According to rVV10+SOC, C14H10Br4FeS9 (#2) (at 4 GPa) has a largest spin moment on one atom of 3.576 μB and a largest orbital moment on one atom, in size of 0.070 μB.
In experiments on Ca3N2 (α, anti-bixbyite, Ia-3), the band gap is 1.55 eV. According to EV93, Ca3N2 (C2/m) has a theoretical smallest direct gap of 1.748 eV.
At the GGA-PBEsol level, Rb2Li2ZrS4 (#21) shows a lowest optical phonon at the zone centre (negative if imaginary) of 24.34 cm⁻¹.
At the r²SCAN level, Y2ZrIr3 (P4/mmm) (+2% biaxial strain in the (001) plane) shows a volume of 19.7 Å³/atom.
According to HSE06, FrCsAu6Se4 (#12) has a theoretical band gap of 3.02 eV.
According to PET-OMat-S (machine-learned potential), TiBiO3 (#221) has a shear modulus (Hill average) of 57.75 GPa, a Young's modulus (Hill average) of 156.5 GPa, an elastic constant C11 of 286.1 GPa, an elastic constant C12 of 126.0 GPa, an elastic constant C44 of 46.32 GPa and a Poisson's ratio (Hill average) of 0.355.
According to BEEF-vdW, NaPbRhH6 (F-43m) (remark: without LO-TO splitting) has a highest zone-center phonon of 1799 cm-1.
At the LAK level, Fe4Rh5Zn (#123) (remark: doubtful: it includes the strain energy of another functional's geometry) shows a formation energy of -0.39 eV/atom.
According to HSE06, NaHgSe (#12) has a theoretical smallest direct gap of 1.960 eV and a hole mass (harmonic mean over directions) of 0.463 m_e.
According to r2SCAN+rVV10, NbSn (#166) has a density of states within about 0.2 eV of the Fermi level of 0.728 states/eV per atom and a mean Fermi velocity of 5.297 10⁵ m/s.
At the rev-vdW-DF2 level, SrPbZn2O2S2 (#156) (+2.4% [11-20] uniaxial strain, lateral dimensions fixed) shows an onset of strong absorption (10 per μm) of 2.950 eV, a reflectance at 589 nm of 23.90 %, a refractive index at 589 nm of 2.913, an extinction coefficient at 589 nm of 0.012, a refractive index at 193 nm of 2.060 and an extinction coefficient at 193 nm of 1.731.
According to r²SCAN, Mn3FePb2F12 (#5) has a largest spin moment on one atom of 4.423 μB.
At the BEEF-vdW level, CaLaY2Te4 (#10) (ε_[001] = -0.8%, uniaxial) shows a density of states within about 0.2 eV of the Fermi level of 0.600 states/eV per atom, an energy relative to the unstrained cell of 0.273 meV/atom and a uniaxial stress, positive in tension of -0.338 GPa.
According to r²SCAN, Li2SiF6 (P321) (on the lattice of Li2GeF6) (remark: doubtful: two programs disagree under PBEsol) has a hole mass (harmonic mean over directions) of 5.237 m_e.
At the GGA-PBEsol level, In3GaAs3P (#8) shows a volume of 26.0 Å³/atom.
At the HSE06 level, Ti4PbC2Se (#187) shows a formation energy of -0.97 eV/atom.
At the evGW0@PBEsol level, YAuOS (#67) shows a theoretical smallest direct gap of 0.835 eV.
According to TM, LiLa2AuO2S2 (#115) has an electron effective mass of 0.36 m_e.
At the HSE06+D3(BJ) level, Sn3S4Te2 (#156) (keeping the Zr3S4Te2 lattice) shows a theoretical band gap of 0.00 eV.
According to BEEF-vdW, IrCo2 (Fd-3m) has a bulk modulus of 231 GPa.
According to r²SCAN, Cd3Zn2Se2Te3 (#160) (strained +4.5% in shear between [1-100] and [0001]) has an electron effective mass of 0.10 m_e.
At the r²SCAN level, Y2MnCu4As3 (#115) shows a theoretical band gap of 0.00 eV.
According to r²SCAN, Co5Fe2 (#12) has a magnetic moment of 2.02 μB/atom.
At the r²SCAN level, Co2Pt2Ni3 (#12) (ε_[010] = +0.8%, uniaxial) shows a density of states within about 0.2 eV of the Fermi level of 0.808 states/eV per atom, a spin polarisation near the Fermi level of -65.30 %, a largest spin moment on one atom of 2.090 μB, an energy relative to the unstrained cell of 0.307 meV/atom and a uniaxial stress, positive in tension of 1.099 GPa.